crystal	symmetry	system	functional	result
Mg3Au2Bi	P4/mmm	-	phonons alone in PBEsol, at 300 K	electron λ_mfp(300 K) 9.8 nm
triclinic AgSb5S8	P-1, No. 2	-	HSE06 hybrid DFT	computed band gap 1.42 eV
monoclinic PtHf2N2Se2	C2/m, No. 12	temperature: 300	Boltzmann equation in PET-MAD, on a structure that the potential relaxed and DFT didn't	average phonon thermal conductivity at 300 K from Boltzmann transport with an ML potential 10.08 W/m·K; κL along the highest-κL direction (BTE, MLIP, 300 K) 13.39 W/m·K; lowest principal lattice thermal conductivity (LTC) at 300 K from a phonon BTE calculation with a machine learning potential (MLP) 6.33 W/m·K; κL anisotropy (max/min) at 300 K from the phonon BTE with an ML potential 2.11; average isotopically pure lattice thermal conductivity at 300 K (BTE, machine-learning potential) 10.22 W/m·K; avg. phonon linewidth/frequency (300 K, BTE, ML potential) 0.9 %
Sn4Po3Te	Pm-3m	-	r2SCAN meta-GGA	average volume per atom 34.0 Å^3/atom
orthorhombic TiPN3	Pmc21, No. 26	temperature: 300	r2SCAN meta-GGA	LTC in the direction of easiest heat flow at 300 K from the phonon Boltzmann equation at the r2SCAN level 53.49 W/m·K; mean κ_lat at 300 K with no phonon–isotope scattering (r2SCAN phonon BTE) 32.39 W/m·K; four-phonon scattering fraction for heat-carrying modes at 300 K from the Boltzmann transport equation with r2SCAN 7 %; phonon mean free path at which the normalized cumulative κL reaches 0.5 (BTE with r2SCAN, T = 300 K) 74.4 nm
H5IO3	P21	-	r2SCAN+D4	principal EFG component Vzz at I 194.34 10²¹ V/m²; highest ¹²⁷I NQR frequency 969.9 MHz
hexagonal BaCeAs2	P63/mmc, No. 194	-	r2SCAN+rVV10	four-phonon scattering fraction for heat-carrying modes at 300 K from the Boltzmann transport equation with r2SCAN 9 %; LTC in the direction of easiest heat flow at 300 K from the phonon Boltzmann equation at the r2SCAN level 7.41 W/m·K
orthorhombic platinum dibromide (PtBr2)	Pnnm, No. 58	-	rev-vdW-DF2	average volume per atom 26.7 Å^3/atom